Simulation summary

| compound | case | functional | remark | jump barrier of a neighbouring Hf atom into the vacant site [eV] |
|---|---|---|---|---|
| a vacancy of Hf in amorphous Hf41Si11N48 | mean over sites | r2SCAN | not checked against measurements; a learned potential made the glass; sites were chosen for an easy hop of the host's atom | 1.81 |